Computed values

According to DFT-HSE06, the (010) face of AlCoNb in Pnma (film thickness 7.7 Å) (remark: doubtful: it includes the strain energy of another functional's geometry) has a specific surface energy of 2.2 J/m2.